First-principles data

CaSrGe(110) slab in F-43m, 7.8 Å film | r2SCAN meta-GGA | mean distance to the closest neighbouring atom 3.114 Å | film thickness t from the outermost nuclear positions 5.452 Å | shortest interatomic distance 3.038 Å
In2S3 in R-3c, copper-on-indium substitution (CuIn), 1 in 12 | vdW-DF2 (remark: doubtful: it includes the strain energy of another functional's geometry) | energy of substitution 2.2 eV
Cu3Au4 in I4/mmm | GGA-PBEsol (remark: without LO-TO splitting) | highest optical phonon frequency at Γ 218 cm^-1
Nb3TiSi2 in Fmm2 | DFT-LDA (remark: doubtful: it includes the strain energy of another functional's geometry) | excess enthalpy over a mechanical mixture of I4/mcm Ti2Si and I4/mcm Nb2Si -14.81 meV per atom
In3Pd2Ca3Ge(10-10) slab in P-62m, 13.1 Å film | vdW-DF-cx | density of electronic states g(E) within roughly 0.2 eV on either side of the Fermi level 0.388 states/eV per atom
SrLaCuTe3 in P21/m, (010) surface, 4.4 Å film | r²SCAN+D3(BJ)-ATM | ionization energy 5.1 eV
MoRu4Al3 in P4/mmm, neutral Ru vacancy, 32-atom cell | OFR2 | density of electronic states g(E) within roughly 0.4 eV on either side of the Fermi level 0.446 states/eV per atom
Sr2TeBr2(11-20) slab in P-3m1, 4.7 Å film | HSE06 hybrid DFT | ionization energy 6.0 eV
ordered Cd0.4Zn0.6S0.4Te0.6 in R3m, neutral interstitial zinc (Zn_i), 30-atom cell, from the pure elements | WC (remark: doubtful: it includes the strain energy of another functional's geometry) | formation energy E_f 0.8 eV
Al3Ga2In2P7 in R3m, neutral gallium vacancy (VGa) (site 2 of 2), 42-atom cell | optB88-vdW (remark: doubtful: the moment doesn't fit the electron count, so bands are partly filled on this k-mesh) | net magnetic moment of the simulation cell (spin only) 2.082 μ_B | largest atomic spin magnetic moment 0.239 μ_B
AlGa2Sb3 in Pmm2, tin-on-gallium substitution (SnGa) (site 2 of 3), 1 in 8 | HSE06 hybrid DFT | calculated widest band gap in the vicinity of the Fermi level 0.777 eV | calculated gap between the highest occupied and lowest unoccupied levels 0.000 eV
NiZr2P2(11-20) slab in P63/mmc, 3.7 Å film | HSE06 hybrid DFT | calculated band gap Eg 0.0 eV
UCdO4 in Cmmm, (010) surface, 14.1 Å film | HSE06 hybrid DFT | electron affinity (EA) 3.9 eV
MoVN2 in P-6m2, antimony-on-vanadium substitution (Sb_V), 1 in 9 | r2SCAN meta-GGA | energy of substitution 7.2 eV
TeAsCl, neutral Cl vacancy in a sheet, 36-atom cell | WC | net magnetic moment of the simulation cell (spin only) 0.995 μ_B | largest atomic spin magnetic moment 0.062 μ_B
BiRuPb2O6, (001)-oriented slab, about 8 Å thick (on the ordered crystal's own axes), with Ba for the outermost Pb | DFT-LDA | total magnetic moment per atom 0.3 μ_B/atom
HfAsP in P4/nmm, V substituting for Hf, 1 in 8 | r²SCAN+SOC | density of electronic states g(E) within roughly 0.4 eV on either side of the Fermi level 0.306 states/eV per atom
rock-salt TiC in Fm-3m, Si substituting for C, 1 in 27 | r2SCAN meta-GGA | energy of substitution 3.5 eV
BiIn2Ni2 in P3m1, lead-on-bismuth substitution (PbBi), 1 in 6 | HSE06 hybrid DFT | density of electronic states g(E) within roughly 0.4 eV on either side of the Fermi level 0.360 states/eV per atom
HfSiO4 in I41/amd, sodium-on-hafnium substitution (NaHf), 16.7% Na | TASK | net magnetic moment of the simulation cell (spin only) 3.026 μ_B | largest atomic spin magnetic moment 0.461 μ_B
epsilon-FeSi in P213 | MN15 | calculated widest band gap in the vicinity of the Fermi level 3.050 eV | calculated gap between the highest occupied and lowest unoccupied levels 3.050 eV; vs experiment: band gap = 0.06 eV (ε, B20)
Ni3Ti5 in P4/mmm, scandium-on-titanium substitution (ScTi) (14-fold site), 1 in 20 | GGA-PBEsol | density of electronic states g(E) within roughly 0.4 eV on either side of the Fermi level 1.092 states/eV per atom
RuCs2O2Cl4(100) slab in I4/mmm, 14.5 Å film | HISS+SOC | calculated smallest valence-to-conduction band gap at the same k-point 3.744 eV
ZnNa2SiSe4(100) slab in I-4, 6.7 Å film | r2SCAN meta-GGA | electron affinity (EA) 3.1 eV
chalcopyrite CdGeP2, vanadium-on-germanium substitution, 1 in 8 | r2SCAN meta-GGA | net magnetic moment of the simulation cell (spin only) 1 μ_B | largest atomic spin magnetic moment 1.043 μ_B
InTi3(100) slab in Pmmn, 11.8 Å film | MACE-MPA-0 (machine-learned potential) | surface energy 1.5 J/m^2
TiMnAgS4 in Imma | HSE06 hybrid DFT | density of electronic states g(E) within roughly 0.4 eV on either side of the Fermi level 0.227 states/eV per atom | largest atomic spin magnetic moment 3.831 μ_B
Pd2Ni2FeZr in Imm2 | GGA-PBEsol | atomic volume 14 Å³ per atom
In3Rh2Hf3 in P-62m, iridium-on-rhodium substitution (IrRh), 1 in 6 | GGA-PBEsol | density of electronic states g(E) within roughly 0.4 eV on either side of the Fermi level 0.468 states/eV per atom
Co2RhSc3Ge3(010) slab in Amm2, 5.5 Å film | GGA-PBEsol | total magnetic moment per atom 0.2 μ_B/atom
B6C in R-3m, Ga substituting for C, 1 in 8 | DFT-LDA | density of electronic states g(E) within roughly 0.4 eV on either side of the Fermi level 0.080 states/eV per atom
Hf5TiC6 in P4/mmm, Y substituting for Hf (site 3 of 3), 1 in 20 | GGA-PBEsol | energy of substitution 2.3 eV